Simulation summary

Cd2Sn2SbP3 (space group C2), cadmium-site lithium
functional: HSE06
(-/0) charge transition level above the VBM: 0.03 eV
(-/0) charge transition level below the CBM: 0.78 eV

SrAg4Sb2 (strontium silver antimonide) (space group R-3m), (0001) face, top layer Ag, then Ag and Sb
functional: r2SCAN
electron work function: 3.53 eV

Tl2SiS3 (space group P-1), sulfur-site nitrogen, 2i site, fractional coordinates 0.48, 0.75, 1.0, growth regime where this defect forms most readily
functional: r2SCAN+rVV10 with HSE06 band edges
remark: further charges may be stable
E_form at the VBM (q = 0): 2.36 eV
E_form at the VBM (q = -1): 2.83 eV

Zr(PO4)F (space group C2/c), fluorine vacancy, in the growth limit that most favours this defect
functional: r2SCAN with HSE06 band edges
remark: further charges may be stable
E_form at the VBM (q = +1): -1.45 eV
E_form at the VBM (q = 0): 2.94 eV
E_form at the VBM (q = -1): 7.90 eV
E_form at the VBM (q = -2): 14.13 eV

RbNaTiO3 (rubidium sodium titanium oxide) (space group C2/c), (010) face, top layer Rb, then O, from the bulk band edges
functional: HSE06
E_vac − E_CBM: -1.02 eV

delafossite YCuO2 (space group R-3m), (01-15) face, top layer half a plane of YO2, then Cu, from the bulk band edges
functional: HSE06
valence band maximum below the vacuum level: 5.91 eV

Zn2TeSe (space group P3m1), tellurium interstitial
functional: r2SCAN+rVV10 with HSE06 band edges
remark: further charges may be stable
(0/2+) charge transition level above the VBM: 0.07 eV
(0/2+) charge transition level below the CBM: 1.43 eV

cubic gallium arsenide, gallium antisite on the arsenic site paired with arsenic-site nitrogen
functional: HSE06
remark: another spin is within 0.1 eV
net spin moment at charge 0: 2 μB

Sc4O (scandium oxide) (space group Cmce), (001) face, top layer O, then Sc
functional: r2SCAN
electron work function: 3.79 eV

baddeleyite-type titanium dioxide (space group P21/c), lithium interstitial, in the growth limit that most favours this defect
functional: r2SCAN with HSE06 band edges
remark: further charges may be stable
E_form at the VBM (q = +1): -1.35 eV

IrAs3 (space group Im-3), (100) surface, ending in half a plane of As over As and Ir, from the bulk band edges
functional: HSE06
valence band maximum below the vacuum level: 4.75 eV

Mg6TiO8 (magnesium titanium oxide) (space group Fm-3m), titanium interstitial
functional: r2SCAN with HSE06 band edges
emission linewidth at 300 K for hole capture by the +3 charge state: 0.96 eV

monoclinic ZrO2 (space group P21/c), N on O's site next to Nb on Zr's site
functional: HSE06
remark: N_O–Nb_Zr(+5) may not be converged
metastable (4+/5+) charge transition level above the VBM: 1.43 eV
metastable (4+/5+) charge transition level below the CBM: 3.78 eV

silver selenite (Ag2SeO3) (space group P21/c), silver-site cadmium, crystallographic site 4e, x/a = 0.23, y/b = 0.08, z/c = 0.13
functional: HSE06
(-/+) charge transition level above the VBM: 2.94 eV
(-/+) charge transition level below the CBM: 0.40 eV

icosahedral boron arsenide (B6As), arsenic-site selenium
functional: r2SCAN with HSE06 band edges
remark: further charges may be stable
(0/+) charge transition level above the VBM: 2.31 eV
(0/+) charge transition level below the CBM: 1.09 eV

MgZn2(AsO4)2 (space group P21/c), hydrogen interstitial
functional: r2SCAN with HSE06 band edges
E_ZPL (hole capture, initial charge -1): 3.46 eV
reorganisation energy λ for hole capture by a centre of charge -1: 1.46 eV
avg. phonon energy (h⁺ capture at q = -1): 54 meV
S (Huang–Rhys, lower bound) for h⁺ capture at q = -1: 27.0
classical activation energy for non-radiative capture of a hole by the defect with charge -1: 0.69 eV
emission peak energy for radiative hole capture in charge state -1: 2.01 eV

Sr2Ca2SbAsO (space group I4mm), (100) surface, ending in Sr2Ca2SbAsO over Sr2Ca2SbAsO
functional: r2SCAN+rVV10
electron work function: 2.96 eV

CdBeTe2 (cadmium beryllium telluride) (space group I-42d), (110) face, top layer Te, then CdBe
functional: r2SCAN+rVV10
tensile surface stress τ averaged over in-plane directions: 0.4 N/m

cubic hafnium pyrovanadate (space group Pa-3), one hafnium and one vanadium atom with their lattice sites swapped, charge: 0
functional: r2SCAN
E_f (close antisite pair): 2.74 eV

CoAs2 (space group Pnnm), (010) surface, ending in As over Co
functional: r2SCAN
surface energy per unit area: 1.43 J m⁻²

alpha-germanium nitride, nitrogen antisite on the germanium site, on the 6c site with fractional coordinates (0.08, 0.51, 0)
functional: HSE06
remark: further charges may be stable
(0/+) charge transition level above the VBM: 0.82 eV
(0/+) charge transition level below the CBM: 2.98 eV
(-/0) charge transition level above the VBM: 2.45 eV
(-/0) charge transition level below the CBM: 1.34 eV

IrVO5 (iridium vanadium oxide) (space group C2/c)
functional: r2SCAN
magnetic moment: 0.00 μB/atom

Mg2SnSiAs4 (space group I-4), hydrogen interstitial
functional: r2SCAN+rVV10 with HSE06 band edges
remark: further charges may be stable
(-/+) charge transition level above the VBM: 1.09 eV
(-/+) charge transition level below the CBM: 0.80 eV

CdZnTe2 (cadmium zinc telluride) (space group R3m), tellurium-site fluorine, Wyckoff position 3a at (0, 0, 0.13), chemical potentials most favourable to the defect
functional: r2SCAN+rVV10 with HSE06 band edges
E_form at the VBM (q = +1): 0.85 eV
E_form at the VBM (q = 0): 2.47 eV
E_form at the VBM (q = -1): 2.98 eV
E_form at the VBM (q = -2): 4.88 eV
E_form at the VBM (q = -3): 6.84 eV

TbAgAs2 (terbium silver arsenide) (space group Pnma), (100) face, top layer half a plane of As, then Tb
functional: r2SCAN
electron work function: 5.08 eV

γ-copper pyrovanadate, (001) face, top layer Cu, then O
functional: r2SCAN
Δz of surface Cu (positive away from the slab center): -1.03 Å

calcium scandate (CaSc2O4) (space group Pnma)
functional: r2SCAN
energy above the hull (EAH): 0.0 meV atom⁻¹
E_coh: 6.76 eV atom⁻¹
crystallographic density Dx: 3.92 g/cc
observed: density = 3.89 g/cm³

Sr2AlMoO6 (space group I4/mmm), (101) surface, ending in half a plane of Al over SrO3, from the bulk band edges
functional: r2SCAN+U
valence band maximum below the vacuum level: 4.36 eV

K3MnCrO8 (space group R3m), F on O's site, site 3a at 0 0 0.87
functional: r2SCAN with HSE06 band edges
remark: further charges may be stable
(0/+) charge transition level above the VBM: 0.99 eV
(0/+) charge transition level below the CBM: 1.06 eV

Ca2ThSi8O20 (space group I422), interstitial H, in the growth that favours it most
functional: r2SCAN with HSE06 band edges
formation energy with the Fermi level at midgap: 1.21 eV

ScF3 (space group Pm-3m), Ti on Sc's site
functional: r2SCAN with HSE06 band edges
emission linewidth at 300 K for hole capture by the 0 charge state: 0.88 eV

Ca3Pt4Si4 (space group Immm), (100) surface, ending in Ca3Pt4Si4 over Ca3Pt4Si4
functional: r2SCAN
electron work function: 3.90 eV